According to HISS, a neutral C vacancy in Si3CSn2 (Cm) (36-atom cell) has a DOS within ~0.4 eV of E$_{F}$ of 0.089 states/eV per atom.
At the r²SCAN+SOC level, a neutral Hf vacancy in HfTi3Si4 (Pmc21) (32-atom cell) shows a DOS within ~0.4 eV of E$_{F}$ of 0.457 states/eV per atom.
At the HSE level, the point defect Ge$_\text{Al}$ in HfPdAgAl (F-43m) (1 out of 8) shows a DOS within ~0.4 eV of E$_{F}$ of 0.281 states/eV per atom.
According to HSE, the point defect Sb$_\text{Sn}$ in Sc$_{2}$Pd$_{2}$Sn (P4/mbm) (1 out of 6) has a DOS within ~0.4 eV of E$_{F}$ of 0.424 states/eV per atom.
According to MS-B86bl, 4H-niobium diselenide (P-6m2) has a DOS within ~0.4 eV of E$_{F}$ of 0.719 states/eV per atom.
According to GGA-PBEsol, the neutral point defect Cu$_\text{Rh}$ (next to 4 Al and 4 Cu) in Rh$_{5}$CuAl$_{4}$ (P4/mmm) (40-atom supercell) has a DOS within ~0.4 eV of E$_{F}$ of 0.304 states/eV per atom.
At the r²SCAN+rVV10 level, CsCl-type cobalt monosilicide (Pm-3m) shows a DOS within ~0.4 eV of E$_{F}$ of 0.491 states/eV per atom, a spin polarization ratio near the Fermi energy of -63.49 % and a maximum site-projected spin moment of 0.968 μ_B.
According to r²SCAN, a neutral Mo vacancy (site 3 of 5) in WMo11 (Immm) (24-atom cell) has a DOS within ~0.4 eV of E$_{F}$ of 0.644 states/eV per atom.
At the HISS level, the point defect Pb$_\text{Mg}$ (5-fold site) in Mg$_{5}$Si$_{3}$ (I4/mcm) (1 out of 40) shows a DOS within ~0.4 eV of E$_{F}$ of 0.249 states/eV per atom.
According to r²SCAN+SOC, the point defect I$_\text{Se}$ in NiAs-type titanium monoselenide (1 out of 18) (remark: doubtful: the average over energy may be far from the value at the Fermi level itself, and can even change the other way) has a DOS within ~0.4 eV of E$_{F}$ of 0.717 states/eV per atom.
According to HSE12s, Ti$_{3}$HfCN$_{3}$ (Pm-3m) has a DOS within ~0.4 eV of E$_{F}$ of 0.308 states/eV per atom.
According to HSE, the point defect Zn$_\text{Ta}$ in Ta$_{3}$Sn (Pm-3n) (1 out of 24) has a DOS within ~0.4 eV of E$_{F}$ of 0.610 states/eV per atom.
At the rev-vdW-DF2 level, TaTi2SnSe8 (P3m1) shows a DOS within ~0.4 eV of E$_{F}$ of 0.376 states/eV per atom.
According to optB88-vdW, the neutral point defect H$_\text{i}$ in YPd$_{6}$Al (P4/mmm) (32-atom supercell) has a DOS within ~0.4 eV of E$_{F}$ of 0.574 states/eV per atom.
At the HSE level, the point defect Sn$_\text{In}$ (4-fold site) in ordered BaMg$_{2}$In$_{1.5}$Ga$_{0.5}$ (C222) (1 out of 9) shows a DOS within ~0.4 eV of E$_{F}$ of 0.505 states/eV per atom.
According to r²SCAN, ZrTiVN$_{3}$ (P3m1) (remark: doubtful: the cell's symmetry or starting geometry may have kept it from a lower structure) has a DOS within ~0.4 eV of E$_{F}$ of 0.547 states/eV per atom.
At the GGA-PBEsol level, ordered Cs$_{1.5}$Rb$_{0.5}$IrClBr$_{5}$ (Pmm2) shows a DOS within ~0.4 eV of E$_{F}$ of 0.650 states/eV per atom, a spin polarization ratio near the Fermi energy of -32.02 %, a maximum site-projected spin moment of 0.488 μ_B and a ΔH$_{mix}$ relative to Cs$_{2}$IrClBr$_{5}$ (I4mm) and Rb$_{2}$IrClBr$_{5}$ (I4mm) of 0.520 meV per atom.
According to r²SCAN, the neutral point defect v$_\text{Ta}$ (site 3 of 3) in Ta$_{3}$V$_{4}$Sn (P4/mmm) (32-atom supercell) has a DOS within ~0.4 eV of E$_{F}$ of 1.120 states/eV per atom.
At the HSE level, a neutral Nb-on-Mo antisite (site 1 of 5) in Nb3Mo5CN7 (Pm) (32-atom cell) shows a DOS within ~0.4 eV of E$_{F}$ of 0.222 states/eV per atom.
At the SCAN+rVV10 level, the point defect Mo$_\text{Sn}$ in A15 niobium-tin (Pm-3n) (1 out of 8) shows a DOS within ~0.4 eV of E$_{F}$ of 0.966 states/eV per atom.
At the AM05 level, TiPdGe (P-62m) (remark: doubtful: the average over energy may be far from the value at the Fermi level itself, and can even change the other way) shows a DOS within ~0.4 eV of E$_{F}$ of 0.656 states/eV per atom.
At the r²SCAN level, Sc$_{3}$Pd$_{2}$In$_{3}$ (P-62m) shows a DOS within ~0.4 eV of E$_{F}$ of 0.546 states/eV per atom.
At the DFT-LDA level, MgY$_{2}$Sc (P4mm) shows a DOS within ~0.4 eV of E$_{F}$ of 1.456 states/eV per atom.
According to r²SCAN+SOC, Zr3Ta2AlC2 (P3m1) has a DOS within ~0.4 eV of E$_{F}$ of 0.583 states/eV per atom.
At the SG4 level, Sr$_{4}$GaSi$_{3}$ (Pmm2) shows a DOS within ~0.4 eV of E$_{F}$ of 0.444 states/eV per atom.
According to HSE, Li substituting for Ni in Fe2NiB2 (P4/mbm) (1 in 8) has a DOS within ~0.4 eV of E$_{F}$ of 0.231 states/eV per atom, a spin polarization ratio near the Fermi energy of -18.47 %, a total magnetic moment per cell of 42.34 μ_B and a maximum site-projected spin moment of 2.628 μ_B.
At the r²SCAN level, PuPd$_{2}$ (Fd-3m) shows a DOS within ~0.4 eV of E$_{F}$ of 1.503 states/eV per atom, a spin polarization ratio near the Fermi energy of 70.43 % and a maximum site-projected spin moment of 5.375 μ_B.
At the r²SCAN+rVV10 level, Co$_{2}$CuSi$_{2}$ (P4/mbm) shows a DOS within ~0.4 eV of E$_{F}$ of 0.314 states/eV per atom.
According to MGGAC, SrIrO$_{4}$ (C2/c) has a DOS within ~0.4 eV of E$_{F}$ of 0.721 states/eV per atom.
According to OFR2, Ni substituting for Co (site 5 of 5) in FeCo9 (P-6m2) (11.1% Ni) has a DOS within ~0.4 eV of E$_{F}$ of 0.873 states/eV per atom, a spin polarization ratio near the Fermi energy of -61.90 %, a total magnetic moment per cell of 16.57 μ_B and a maximum site-projected spin moment of 2.548 μ_B.
At the HSE level, Ca$_{2}$Pd$_{3}$Sb (P6$_{3}$/mmc) shows a DOS within ~0.4 eV of E$_{F}$ of 0.417 states/eV per atom.
According to MS1, the point defect In$_\text{Ag}$ (site 4 of 5) in Ag$_{5}$Al$_{3}$ (R3m) (1 out of 20) has a DOS within ~0.4 eV of E$_{F}$ of 0.279 states/eV per atom.